Calculations on V_O in amorphous In-Ga-Zn-O (In:Ga:Zn = 3:1:1 at. ratio) (number of atoms: 168, sample index: 6) with r2SCAN + transition-state theory (remark: a learned potential made the glass; not checked against measurements) yield a defect diffusivity at 200 °C in charge state +2, as log10(D in cm²/s) of -15.9 and a defect diffusivity at 300 °C in charge state +2, as log10(D in cm²/s) of -13.4. Calculations on interstitial H in amorphous In-Ga oxide (In:Ga = 3:1) (180-atom sample no. 8) with DD-PBE0 + transition-state theory with r2SCAN prefactors (remark: a learned potential made the glass; the activation energy is too high, to judge by measurements) yield a defect diffusivity at 100 °C in charge state +1, as log10(D in cm²/s) of -20.7, a defect diffusivity at 200 °C in charge state +1, as log10(D in cm²/s) of -16.7, a defect diffusivity at 300 °C in charge state +1, as log10(D in cm²/s) of -14.0 and a defect diffusivity at 400 °C in charge state +1, as log10(D in cm²/s) of -12.2. Calculations on interstitial H in amorphous InGaZnO4 of low density (5.53 g/cm³) (168-atom sample no. 7) with HSE06 + transition-state theory with r2SCAN prefactors (remark: a learned potential made the glass; the activation energy is too high, to judge by measurements) yield a log₁₀(D / cm² s⁻¹) at 100 °C for EF = E_CBM, including trapping at q = -1 of -16.3, a log₁₀(D / cm² s⁻¹) at 200 °C for EF = E_CBM, including trapping at q = -1 of -13.0, a log₁₀(D / cm² s⁻¹) at 300 °C for EF = E_CBM, including trapping at q = -1 of -11.0 and a log₁₀(D / cm² s⁻¹) at 400 °C for EF = E_CBM, including trapping at q = -1 of -9.5. Calculations on H at an interstitial site in amorphous In-Mg oxide (In:Mg = 5:1 at. ratio) (number of atoms: 145, sample index: 6) with DD-PBE0 + transition-state theory with r2SCAN prefactors (remark: a learned potential made the glass; the activation energy is too high, to judge by measurements on In-Ga-Zn oxides) yield a defect diffusivity at 100 °C in charge state +1, as log10(D in cm²/s) of -21.9, a defect diffusivity at 200 °C in charge state +1, as log10(D in cm²/s) of -17.6, a defect diffusivity at 300 °C in charge state +1, as log10(D in cm²/s) of -14.7 and a defect diffusivity at 400 °C in charge state +1, as log10(D in cm²/s) of -12.7. With HSE06 + transition-state theory with r2SCAN prefactors, we obtain for interstitial hydrogen in amorphous indium gallium magnesium oxide (In:Ga:Mg = 1:1:1) (number of atoms: 154, sample index: 6) (remark: a learned potential made the glass; the activation energy is too high, to judge by measurements on In-Ga-Zn oxides) a log₁₀(D / cm² s⁻¹) at 100 °C for EF = E_CBM, including trapping at q = -1 of -19.0, a log₁₀(D / cm² s⁻¹) at 200 °C for EF = E_CBM, including trapping at q = -1 of -15.1, a log₁₀(D / cm² s⁻¹) at 300 °C for EF = E_CBM, including trapping at q = -1 of -12.6 and a log₁₀(D / cm² s⁻¹) at 400 °C for EF = E_CBM, including trapping at q = -1 of -10.9. Calculations on H at an interstitial site in amorphous In-Ga oxide (In:Ga = 1:1 at. ratio) (averaged across samples) with HSE06 + transition-state theory with r2SCAN prefactors (remark: a learned potential made the glass; the activation energy is too high, to judge by measurements) yield a log₁₀(D / cm² s⁻¹) at 100 °C for EF = E_CBM, including trapping at q = -1 of -19.6, a log₁₀(D / cm² s⁻¹) at 200 °C for EF = E_CBM, including trapping at q = -1 of -15.7 and a log₁₀(D / cm² s⁻¹) at 300 °C for EF = E_CBM, including trapping at q = -1 of -13.1. Calculations on interstitial H in amorphous In-Ga-Zn oxide (In:Ga:Zn = 1:1:2) (162-atom sample no. 8) with DD-PBE0 + transition-state theory with r2SCAN prefactors (remark: a learned potential made the glass; the activation energy is too high, to judge by measurements) yield a log₁₀(D / cm² s⁻¹) at 100 °C for EF = E_CBM, including trapping at q = -1 of -16.9, a log₁₀(D / cm² s⁻¹) at 200 °C for EF = E_CBM, including trapping at q = -1 of -13.6, a log₁₀(D / cm² s⁻¹) at 300 °C for EF = E_CBM, including trapping at q = -1 of -11.5 and a log₁₀(D / cm² s⁻¹) at 400 °C for EF = E_CBM, including trapping at q = -1 of -10.0. Calculations on V_O in amorphous In-Ga-Zn-O (In:Ga:Zn = 1:2:1 at. ratio) (number of atoms: 171, sample index: 8) with DD-PBE0 + transition-state theory with r2SCAN prefactors (remark: a learned potential made the glass; not checked against measurements; corrected for the glass's own relaxation) yield a defect diffusivity at 100 °C in charge state +2, as log10(D in cm²/s) of -20.1, a defect diffusivity at 200 °C in charge state +2, as log10(D in cm²/s) of -16.2, a defect diffusivity at 300 °C in charge state +2, as log10(D in cm²/s) of -13.6 and a defect diffusivity at 400 °C in charge state +2, as log10(D in cm²/s) of -11.9. Calculations on interstitial H in amorphous Ga-Zn oxide (Ga:Zn = 2:1) (168-atom sample no. 1) with HSE06 (relaxed in HSE06) + transition-state theory with r2SCAN prefactors (remark: a learned potential made the glass; the activation energy is too high, to judge by measurements) yield a defect diffusivity at 100 °C in charge state +1, as log10(D in cm²/s) of -16.1 and a defect diffusivity at 200 °C in charge state +1, as log10(D in cm²/s) of -12.9. Calculations on H at an interstitial site in amorphous In-Zn oxide (In:Zn = 1:2 at. ratio) (averaged across samples) with DD-PBE0 + transition-state theory with r2SCAN prefactors (remark: a learned potential made the glass; the activation energy is too high, to judge by measurements) yield a defect diffusivity at 100 °C in charge state +1, as log10(D in cm²/s) of -17.1, a defect diffusivity at 200 °C in charge state +1, as log10(D in cm²/s) of -13.7, a defect diffusivity at 300 °C in charge state +1, as log10(D in cm²/s) of -11.5 and a defect diffusivity at 400 °C in charge state +1, as log10(D in cm²/s) of -10.0. Calculations on interstitial H in amorphous In-Ga-Zn oxide (In:Ga:Zn = 10:1:1) (177-atom sample no. 1) with DD-PBE0 + transition-state theory with r2SCAN prefactors (remark: a learned potential made the glass; the activation energy is too high, to judge by measurements) yield a defect diffusivity at 100 °C in charge state +1, as log10(D in cm²/s) of -22.4, a defect diffusivity at 200 °C in charge state +1, as log10(D in cm²/s) of -17.8, a defect diffusivity at 300 °C in charge state +1, as log10(D in cm²/s) of -14.9 and a defect diffusivity at 400 °C in charge state +1, as log10(D in cm²/s) of -12.7. Calculations on interstitial hydrogen in amorphous indium tungsten zinc oxide (In:W:Zn = 3:1:2) (number of atoms: 155, sample index: 3) with HSE06 (relaxed in HSE06) + transition-state theory with r2SCAN prefactors (remark: a learned potential made the glass; the activation energy is too high, to judge by measurements on In-Ga-Zn oxides) yield a defect diffusivity at 100 °C in charge state +1, as log10(D in cm²/s) of -18.1, a defect diffusivity at 200 °C in charge state +1, as log10(D in cm²/s) of -14.6, a defect diffusivity at 300 °C in charge state +1, as log10(D in cm²/s) of -12.3 and a defect diffusivity at 400 °C in charge state +1, as log10(D in cm²/s) of -10.7.